First-principles data

With r2SCAN meta-GGA, we obtain for In₄Hg₃CdLa₄Mg₄ (space group P4̄3m, #215) (at the lattice parameters of Mg₄La₄Zn₃CdIn₄) a bulk modulus of 65 GPa.
Calculations on PtRuNiSi3 (space group Pm) with SevenNet-0 (machine-learned potential) (remark: doubtful: it relaxed to a cell whose proportions differ from the given one's by over 8%) yield an energy of formation of -0.54 eV per atom.
Calculations on IrLiCs₂O₆ (space group Fm3̄m, #225) with MACE-MPA-0 (machine-learned potential) yield a lowest optical phonon at the zone centre (negative if imaginary) of -102.9 cm⁻¹.
With MS0, we obtain for Al₂NiCr (space group P4/mmm, #123) a volume of 12.7 Å³ per atom.
With EAM (force field), we obtain for Al₄Ag₅ (space group Immm, #71) (under biaxial strain of -1.2% in the (010) plane) an energy relative to the unstrained cell of 2.372 meV/atom and a mean in-plane stress, positive in tension of -1.923 GPa.
Calculations on IBr₃ (space group P1̄, #2) (at a pressure of 4 GPa) with HSE06+D3 yield a longest distance from I to its first shell of neighbours of 2.891 Å and a change in volume of -24.58 %.
With vdW-DF-cx, we obtain for Sn₃S (space group Pmm2, #25) (remark: doubtful: the k-mesh, or the interpolation on it, may be too coarse) a density of states within about 0.2 eV of the Fermi level of 0.409 states/eV per atom and a mean Fermi velocity of 7.209 10⁵ m/s.
Calculations on AlGa₃N₂As₂ (space group P3m1, #156) with HSE06 hybrid DFT yield a theoretical band gap of 0.00 eV.
With DFT-LDA, we obtain for In₂Rb₂As₂O (space group C2/m, #12) a volume of 25.8 Å³ per atom.
Calculations on NbScF₈ (space group Amm2, #38) with G0W0+BSE yield a binding energy of the lowest direct exciton of 1.964 eV, an energy of the lowest bright exciton of 7.259 eV and a refractive index at 589 nm with excitons of 1.595.
Calculations on Ni₇Si (space group Fm3̄m, #225) (ε_[111] = -1.2%, uniaxial) with DFT (PBEsol) yield a volume of 10.3 Å³ per atom.
With rSCAN, we obtain for MgMnPbF₆ (space group P312, #149) (remark: doubtful: it includes the strain energy of another functional's geometry) an energy of formation of -3.14 eV per atom.
With DFT (PBEsol), we obtain for TiTaGe2Si2 (space group F222) an elastic Debye temperature of 507.9 K.
Calculations on SnCl₃F₃Si (space group C2/m, #12) with DFT-LDA yield a mean electron mass of 0.85 electron masses.
Calculations on Ga₂Pt₄HfMg (space group Amm2, #38) with r2SCAN meta-GGA yield a density of states within about 0.2 eV of the Fermi level of 0.288 states/eV per atom.
Calculations on CuAsSe₄ (space group C2/m, #12) with DFT (PBEsol) yield a volume of 19.3 Å³ per atom.
Calculations on InGa3P2Sb2 (space group Cc) with WC (remark: doubtful: it includes the strain energy of another functional's geometry) yield an energy relative to the Cmm2 order of 5.926 meV/atom.
With r2SCAN meta-GGA, we obtain for Sr2LuFeO6 (space group Fm-3m) (+2% biaxial strain in the (001) plane, other dimensions held) (remark: not the ground state) a net moment of 0.30 μB per atom.
Calculations on LiNa2AgO2 (space group I4/mmm) with MACE-MPA-0 (machine-learned potential) (remark: without LO-TO splitting) yield a top optical phonon of 731 cm⁻¹.
Calculations on CrFeIr2 (space group P2/m) with DFT-LDA yield a density of states within about 0.2 eV of the Fermi level of 1.035 states/eV per atom and a largest spin moment on one atom of 0.000 μB.
With MACE-MPA-0+D3(BJ) (machine-learned potential), we obtain for Sc₄As₂Se₃ (space group C2/m, #12) (ε_[010] = +3%, uniaxial) an energy relative to the unstrained cell of 5.221 meV/atom and a uniaxial stress, positive in tension of 2.590 GPa.
Calculations on Y5Pb2O12 (space group C2/m) with DFT (PBEsol) yield a theoretical band gap of 0.00 eV.
With DFT (PBEsol), we obtain for Co₂TaY₂ (space group Immm, #71) ((001) biaxial strain, ε_∥ = +3%, ε_⊥ = 0) a density of states within about 0.2 eV of the Fermi level of 0.946 states/eV per atom, an energy relative to the unstrained cell of 28.40 meV/atom and a mean in-plane stress, positive in tension of 7.637 GPa.
Calculations on WMo (space group P4/nmm, #129) with DFT (PBEsol) yield a density of states within about 0.2 eV of the Fermi level of 0.538 states/eV per atom and a mean Fermi velocity of 5.064 10⁵ m/s.